DFT results

The reaction LaCp3 → La(C5H5)2* + C5H5* (LaCp3 = tris(cyclopentadienyl)lanthanum) at a full inhibitor layer of aniline (bound by aniline → C6H6N* + ½ H2; 4.5 per nm²), less one molecule per cell, on bare TiN(100) (1.78 nm² cell) was studied in rev-vdW-DF2//r2SCAN+rVV10 (remark: not checked against measurements; from a constrained structure, not a true saddle; its electronic state is in doubt; the inhibitors move aside, over an unknown barrier), where its E_TS − E(separated reactants) equals 4.66 eV, its E_TS − E_IS, with the adsorbed state as initial state (IS) equals 5.51 eV and its E_TS(inhibited) − E_TS(uninhibited), each at its best site equals 5.19 eV.
Within r2SCAN+rVV10, H2 adsorbed on amorphous Si3N4 with 4.3 NH2 and 4.3 NH per nm², carrying the product of N-H* + Ru(acac)3 → N-Ru(acac)2* + Hacac (A = 2.33 nm² per cell) (remark: not checked against measurements; one patch of a glass that a learned potential made; the slab has a lower form) is found to have an energy of molecular adsorption, with negative values meaning bound of -0.10 eV.
The reaction [C3H3N2]* + Ru(tmm)(CO)3 → [C3H3N2]Ru(tmm)(CO)2* + CO (Ru(tmm)(CO)3 = tricarbonyl(trimethylenemethane)ruthenium) at a full inhibitor layer of imidazole (bound by imidazole → C3H3N2* + ½ H2; 6.1 per nm²), less one molecule per cell, on Cu(111) (clean surface) (1.48 nm² surface unit cell, gas-phase pressure of 10 Pa) was studied in transition-state theory on rev-vdW-DF2//r2SCAN+rVV10 (remark: not checked against measurements; a higher saddle may lie on the way; a spectator ligand has slipped on or left its metal; an unconfirmed saddle; the separated products may be too high; with estimated vibrations), where its log10 of the site-normalised net rate (s⁻¹) at 150 °C, parallel reactions not considered equals -24.2, its log10 of the site-normalised net rate (s⁻¹) at 250 °C, parallel reactions not considered equals -19.8 and its log10 of the site-normalised net rate (s⁻¹) at 350 °C, parallel reactions not considered equals -16.8.
The reaction O-[C3H9Si]* + NiCp2 → O-Ni(C5H5)* + [C3H9Si]C5H5 (NiCp2 = bis(cyclopentadienyl)nickel) at a full inhibitor layer of (dimethylamino)trimethylsilane (bound by SiMe3(NMe2) + H* → SiC3H9* + C2H7N; 2.8 per nm²), less one molecule per cell, on a-SiO₂ with a surface OH coverage of 4.1 per nm² (1.45 nm² surface unit cell, gas-phase pressure of 10 Pa) was studied in transition-state theory on r2SCAN+rVV10 (remark: not checked against measurements; a higher saddle may lie on the way; an unconfirmed saddle; one patch of a glass that a learned potential made; the slab has a lower form; with estimated vibrations), where its log10 of the forward prefactor in s⁻¹ at 250 °C, with the adsorbed state as the initial state equals 11.7 and its log10 of the rate constant from the adsorbed state in s⁻¹ at 250 °C equals -20.4.